First-principles data

r2SCAN meta-GGA gives rhombohedral Al4InSbAs4 (R3m, no. 160) (+1% biaxial strain in the (11-20) plane) (remark: without LO-TO splitting) a maximum zone-center phonon frequency (no LO-TO splitting) of 373 cm^-1.

r2SCAN meta-GGA predicts that YAl2 (P6/mmm) (-1% biaxial strain in the (0001) plane) (remark: without LO-TO splitting) has a maximum zone-center phonon frequency (no LO-TO splitting) of 389 cm^-1.

DFT (PBEsol) gives cubic AlNiCrTi (F-43m, no. 216) (+2.4% uniaxial strain along [001], other dimensions held) (remark: without LO-TO splitting) a maximum zone-center phonon frequency (no LO-TO splitting) of 323 cm^-1.

rVV10 gives monoclinic Mo3S5Te (Cm, no. 8) (remark: without LO-TO splitting) a maximum zone-center phonon frequency (no LO-TO splitting) of 421 cm^-1.

r2SCAN meta-GGA gives tetragonal PdPt2Ni (P4/mmm, no. 123) (remark: without LO-TO splitting) a maximum zone-center phonon frequency (no LO-TO splitting) of 247 cm^-1.

PET-OMat-S (machine-learned potential) gives orthorhombic AgZn3 (Cmmm, no. 65) (on the lattice of Cd3Ag) (remark: without LO-TO splitting) a maximum zone-center phonon frequency (no LO-TO splitting) of 71 cm^-1.

SevenNet-0 (machine-learned potential) predicts that rhombohedral Ga3ScZn2O8 (R-3m, no. 166) (remark: without LO-TO splitting) has a maximum zone-center phonon frequency (no LO-TO splitting) of 640 cm^-1.

HISS gives In3Ga2Al2As7 (I-4m2) (remark: without LO-TO splitting) a maximum zone-center phonon frequency (no LO-TO splitting) of 389 cm^-1.